formula & symmetry & system & functional & remark & result \\
\hline
Mn2FeTaO6 & R3 & - & PBEsol+DMFT & - & largest screened d-shell local moment in the paramagnetic phase 4.821 μ_B; highest instantaneous on-site magnetic moment of the d electrons 4.840 μ_B \\
orthorhombic RhCo6Pd & Amm2 & - & PBEsol+DMFT & - & largest screened d-shell local moment in the paramagnetic phase 0.910 μ_B; highest instantaneous on-site magnetic moment of the d electrons 1.667 μ_B; mass enhancement m*/m 2.297 \\
hexagonal ZnTiO3 & - & - & PBEsol+DMFT & - & largest screened d-shell local moment in the paramagnetic phase 0.000 μ_B; highest instantaneous on-site magnetic moment of the d electrons 1.172 μ_B \\
tetragonal Pd5ZnSe & P4/mmm & - & PBEsol+DMFT & - & largest screened d-shell local moment in the paramagnetic phase 0.024 μ_B; highest instantaneous on-site magnetic moment of the d electrons 0.674 μ_B \\
tetragonal IrRh2Ni5 & I4/mmm & - & PBEsol+DMFT & - & largest screened d-shell local moment in the paramagnetic phase 0.373 μ_B; highest instantaneous on-site magnetic moment of the d electrons 1.248 μ_B \\
BaRuPtO6 & P312 & - & PBEsol+DMFT & - & largest screened d-shell local moment in the paramagnetic phase 1.605 μ_B; highest instantaneous on-site magnetic moment of the d electrons 2.185 μ_B \\
Co5Se8 & I-4m2 & neutral Se-on-Co antisite (4-fold site), 26-atom cell & PBEsol+DMFT & - & largest screened d-shell local moment in the paramagnetic phase 0.306 μ_B; highest instantaneous on-site magnetic moment of the d electrons 1.523 μ_B \\
cubic LaPd3S4 & Pm-3n & neutral S_Pd, 32-atom cell & PBEsol+DMFT & - & largest screened d-shell local moment in the paramagnetic phase 0.082 μ_B; highest instantaneous on-site magnetic moment of the d electrons 0.834 μ_B \\
tetragonal PdGa4Al & I4/mcm & - & PBEsol+DMFT & - & largest screened d-shell local moment in the paramagnetic phase 0.005 μ_B; highest instantaneous on-site magnetic moment of the d electrons 0.779 μ_B \\
tetragonal RbCo2Se2 & I4/mmm & (1 0 1) slab, 11.0 Å film & PBEsol+DMFT & - & largest screened d-shell local moment in the paramagnetic phase 1.134 μ_B; highest instantaneous on-site magnetic moment of the d electrons 1.649 μ_B; mass enhancement m*/m 2.283 \\
cubic Nb & Im-3m & - & PBEsol+DMFT & - & largest screened d-shell local moment in the paramagnetic phase 0.126 μ_B; highest instantaneous on-site magnetic moment of the d electrons 1.744 μ_B \\
monoclinic InVO4 & C2/m & - & PBEsol+DMFT & - & largest screened d-shell local moment in the paramagnetic phase 0.000 μ_B; highest instantaneous on-site magnetic moment of the d electrons 1.479 μ_B \\
ZrMnGa5 & P4/mmm & neutral Ga vacancy (12-fold site), 28-atom cell & PBEsol+DMFT & - & largest screened d-shell local moment in the paramagnetic phase 1.938 μ_B; highest instantaneous on-site magnetic moment of the d electrons 2.582 μ_B \\
monoclinic RuBi2O6 & C2/m & - & PBEsol+DMFT & - & largest screened d-shell local moment in the paramagnetic phase 0.259 μ_B; highest instantaneous on-site magnetic moment of the d electrons 1.678 μ_B \\
tetragonal La2IrRhP2O2 & P-4m2 & Mo_Rh, 1 in 4 & PBEsol+DMFT & - & largest screened d-shell local moment in the paramagnetic phase 0.047 μ_B; highest instantaneous on-site magnetic moment of the d electrons 1.717 μ_B \\
rhombohedral Sc2Rh4ZnSn & R-3m & Li_Zn, 1 in 4 & PBEsol+DMFT & - & largest screened d-shell local moment in the paramagnetic phase 0.000 μ_B; highest instantaneous on-site magnetic moment of the d electrons 1.147 μ_B \\
cubic MnCo3Se4 & P-43m & neutral Mn_Co, 32-atom cell & PBEsol+DMFT & - & largest screened d-shell local moment in the paramagnetic phase 4.250 μ_B; highest instantaneous on-site magnetic moment of the d electrons 4.323 μ_B \\
rhombohedral Mn3Sb2 & R-3m & (10-11) slab, 9.0 Å film & PBEsol+DMFT & - & largest screened d-shell local moment in the paramagnetic phase 3.227 μ_B; highest instantaneous on-site magnetic moment of the d electrons 3.446 μ_B \\
rhombohedral CrTa2NbC4 & R3m & - & PBEsol+DMFT & - & largest screened d-shell local moment in the paramagnetic phase 1.477 μ_B; highest instantaneous on-site magnetic moment of the d electrons 2.327 μ_B \\
hexagonal Pt3Ni & P-6m2 & - & PBEsol+DMFT & - & largest screened d-shell local moment in the paramagnetic phase 0.565 μ_B; highest instantaneous on-site magnetic moment of the d electrons 1.066 μ_B \\
Nb2GaC MAX phase & - & Sc_Nb, 1 in 16 & PBEsol+DMFT & - & largest screened d-shell local moment in the paramagnetic phase 0.098 μ_B; highest instantaneous on-site magnetic moment of the d electrons 1.694 μ_B \\
LaMnIn5 & P4/mmm & - & PBEsol+DMFT & - & largest screened d-shell local moment in the paramagnetic phase 3.215 μ_B; highest instantaneous on-site magnetic moment of the d electrons 3.419 μ_B \\
B2 ZrCo & - & neutral Zr_Co, 32-atom cell & PBEsol+DMFT & not the ground state & largest screened d-shell local moment in the paramagnetic phase 0.646 μ_B; highest instantaneous on-site magnetic moment of the d electrons 1.536 μ_B \\
tetragonal TiAgZnIn & P4mm & - & PBEsol+DMFT & - & largest screened d-shell local moment in the paramagnetic phase 0.453 μ_B; highest instantaneous on-site magnetic moment of the d electrons 1.741 μ_B; mass enhancement m*/m 1.377 \\